When TaW3 (Cmcm) is calculated with r²SCAN, the crystallographic density Dx is 18.64 g cm⁻³, the ΔE vs. competing phases is 8 meV atom⁻¹, the cohesive energy Ec is 8.05 eV per atom and the density of states at the Fermi energy is 0.33 per eV per atom.

We ran r²SCAN on the hexagonal TbPdTl (11-21) surface (No. 189) and found that its specific surface energy is 1.0 J/m².

When trigonal LiMg₃Ir₂GaGe (No. 164) is calculated with r2SCAN+rVV10, the heat of formation is -0.5 eV per atom.

We ran r²SCAN on L21 ScPd₂In and found that its volume is 17 Å³ per atom.